Computed values

[DFT-PBE] Ta4Fe3Ni9 (P-6m2): volume = 12 Å³/atom